Formula  Symmetry  System  Method  Remark  Result
PtAu3  P-6m2  (11-20) surface, 8.4 Å film  GGA-PBEsol  -  WF 5.15 eV
Mg$_2$Cd$_3$HgS$_6$  Cm, No. 8  As$_{S}$ (next to 3 Cd and 1 Mg), 1 of 18 replaced  r2SCAN+rVV10  -  total spin magnetic moment of the cell 1 μB; largest local spin magnetic moment μ$_{spin}$ 0.335 μB
CuFeSb  -  (100) film, about 8 Å thick, with Ag for the outermost Cu  r2SCAN meta-GGA  -  N(E) within ~0.2 eV of E$_F$ 0.515 states/eV per atom; spin polarization around the Fermi energy -11.76 %; largest local spin magnetic moment μ$_{spin}$ 2.723 μB
Hg$_2$ZnTe$_3$  Cc, No. 9  -  GGA-PBEsol  -  bulk modulus B$_0$ 44 GPa
SrPtO3  Cmcm  neutral Pt vacancy, 30-atom cell, from the pure elements  MACE-MPA-0 (machine-learned potential)  -  E$_f$ 2.90 eV
Ca$_2$AlF$_8$(100)  C2/m, No. 12  13.1 Å thick  HISS  -  WF 9.36 eV
V$_3$Mn$_2$Al$_2$  R-3m, No. 166  -  r2SCAN+rVV10  doubtful  N(E) within ~0.4 eV of E$_F$ 0.671 states/eV per atom; spin polarization around the Fermi energy 14.29 %; largest local spin magnetic moment μ$_{spin}$ 2.769 μB
NaHS  R3m, No. 160  -  GGA-PBEsol  -  computed E$_g$ (direct) 3.126 eV